Computed values

Q: What does DFT-r2SCAN give for Mg3PN in P4/mbm?
A: The energy spacing of the two uppermost valence bands is 0.00 eV.